- EuPt4Ge12 (Im-3): r2SCAN meta-GGA nearest neighbours (Pt–Ge) 2.50 Å, nearest neighbours (Eu–Ge) 3.33 Å
- GdTc3O12 (gadolinium technetium oxide) (R3c): r2SCAN meta-GGA nearest neighbours (Tc–O) 1.68 Å, nearest neighbours (Gd–O) 2.27 Å
- Ca7Mg2N6 (calcium magnesium nitride) (C2/m): r2SCAN meta-GGA nearest neighbours (Mg–N) 2.15 Å, nearest neighbours (Ca–N) 2.40 Å
- KAgO2 (potassium silver oxide) (Pmmm): r2SCAN meta-GGA nearest neighbours (Ag–O) 2.01 Å, nearest neighbours (K–O) 2.82 Å
- Ti-Nb-Fe compound Ti5NbFe4 (P4/mmm): r2SCAN meta-GGA nearest neighbours (Ti–Fe) 2.53 Å, nearest neighbours (Ti–Nb) 2.89 Å
- La-Cu-Ga compound La3Cu3Ga8 (Immm): r2SCAN meta-GGA nearest neighbours (Cu–Ga) 2.55 Å, nearest neighbours (La–Ga) 3.10 Å
- K4(Se2)(SeH)2 (C2/m): r2SCAN+rVV10 nearest neighbours (H–Se) 1.47 Å, nearest neighbours (Se–Se) 2.40 Å, nearest neighbours (K–Se) 3.22 Å
- Lu-Ag compound LuAg4 (I4/m): r2SCAN meta-GGA nearest neighbours (Ag–Ag) 2.93 Å, nearest neighbours (Lu–Ag) 2.98 Å
- Zr-Cu-Al compound Zr2CuAl5 (Pbam): r2SCAN meta-GGA nearest neighbours (Cu–Al) 2.77 Å, nearest neighbours (Zr–Al) 2.83 Å
- V4GaGeN2 (P-6m2): r2SCAN meta-GGA nearest neighbours (V–N) 2.01 Å, nearest neighbours (V–Ge) 2.65 Å, nearest neighbours (V–Ga) 2.70 Å
- Ti6ZnTe2 (titanium zinc telluride) (P-62m): r2SCAN meta-GGA nearest neighbours (Ti–Zn) 2.51 Å, nearest neighbours (Ti–Te) 2.76 Å
- La7Rh5In6Ge3 (lanthanum rhodium indium germanide) (P-6): r2SCAN meta-GGA nearest neighbours (Rh–Ge) 2.53 Å, nearest neighbours (Rh–In) 2.79 Å, nearest neighbours (La–Rh) 3.00 Å, nearest neighbours (La–Ge) 3.13 Å
- Ba-Mg-Ir compound BaMg3Ir (Pm-3m): r2SCAN meta-GGA nearest neighbours (Mg–Ir) 2.57 Å, nearest neighbours (Ba–Mg) 3.63 Å
- ordered K0.5Li0.5NpCl4 (P-1): r2SCAN+rVV10 nearest neighbours (Li–Cl) 2.53 Å, nearest neighbours (Np–Cl) 2.69 Å, nearest neighbours (K–Cl) 3.01 Å
- ErNiNpO6 (erbium nickel neptunium oxide) (P-31c): r2SCAN+U nearest neighbours (Np–O) 2.02 Å, nearest neighbours (Ni–O) 2.06 Å, nearest neighbours (Er–O) 2.25 Å
- Ti-Co-Ir compound TiCoIr6 (P4/mmm): r2SCAN meta-GGA nearest neighbours (Ir–Ir) 2.65 Å, nearest neighbours (Co–Ir) 2.68 Å, nearest neighbours (Ti–Ir) 2.70 Å
- Mg2Ni9P3 (C2/c): r2SCAN meta-GGA nearest neighbours (Ni–P) 2.17 Å, nearest neighbours (Mg–Ni) 2.61 Å
- Y-Ag-In compound Y2AgIn3 (P3m1): r2SCAN meta-GGA nearest neighbours (Ag–In) 2.81 Å, nearest neighbours (In–In) 2.89 Å, nearest neighbours (Y–Ag) 3.09 Å, nearest neighbours (Y–In) 3.17 Å
- Pu2Pt (Pnma): r2SCAN meta-GGA nearest neighbours (Pu–Pt) 2.92 Å
- PbEuI4 (C2/m): r2SCAN+rVV10 nearest neighbours (Eu–I) 3.23 Å, nearest neighbours (Pb–I) 3.23 Å
- Pt-Ag-Au compound Pt2Ag2Au3 (C2/m): r2SCAN meta-GGA nearest neighbours (Ag–Ag) 2.81 Å, nearest neighbours (Pt–Au) 2.81 Å
- NaSrB12 (sodium strontium boride) (Fm-3m): r2SCAN meta-GGA nearest neighbours (B–B) 1.67 Å, nearest neighbours (Na–B) 3.06 Å, nearest neighbours (Sr–B) 3.06 Å
- C10H28Cl4P4Si (P-1): r2SCAN+rVV10 nearest neighbours (C–H) 1.09 Å, nearest neighbours (C–P) 1.80 Å, nearest neighbours (Si–Cl) 2.23 Å
- La5ZnGe3 (P63/mcm): r2SCAN meta-GGA nearest neighbours (La–Ge) 3.12 Å, nearest neighbours (La–Zn) 3.14 Å, nearest neighbours (La–La) 3.34 Å
- C16H24N6O10 (P-1): r2SCAN+rVV10 nearest neighbours (H–O) 0.98 Å, nearest neighbours (H–N) 1.01 Å, nearest neighbours (C–H) 1.08 Å, nearest neighbours (O–N) 1.23 Å, nearest neighbours (C–O) 1.26 Å, nearest neighbours (C–N) 1.36 Å
- KInI2 (potassium indium iodide) (P4/mmm): r2SCAN+rVV10 nearest neighbours (In–I) 3.47 Å, nearest neighbours (K–I) 3.47 Å
- C13H14ClNO2S2 (P2_1): r2SCAN+rVV10 nearest neighbours (H–O) 0.97 Å, nearest neighbours (C–H) 1.08 Å, nearest neighbours (C–O) 1.22 Å, nearest neighbours (C–N) 1.38 Å, nearest neighbours (C–C) 1.39 Å, nearest neighbours (C–S) 1.65 Å
- Sr8Ni (Fm-3m): r2SCAN meta-GGA nearest neighbours (Sr–Ni) 2.96 Å, nearest neighbours (Sr–Sr) 4.18 Å
- GaTeSe2 (P1): r2SCAN+rVV10 nearest neighbours (Ga–Se) 2.32 Å, nearest neighbours (Te–Se) 2.58 Å
- Cr-Mn-Ir compound CrMnIr6 (P-6m2): r2SCAN meta-GGA nearest neighbours (Cr–Ir) 2.66 Å, nearest neighbours (Mn–Ir) 2.66 Å
- LiCaPaF8 (lithium calcium protactinium fluoride) (I-4): r2SCAN meta-GGA nearest neighbours (Li–F) 1.91 Å, nearest neighbours (Pa–F) 2.18 Å, nearest neighbours (Ca–F) 2.30 Å
- Y-Cu-Ga compound Y2CuGa5 (I4mm): r2SCAN meta-GGA nearest neighbours (Cu–Ga) 2.49 Å, nearest neighbours (Y–Ga) 2.98 Å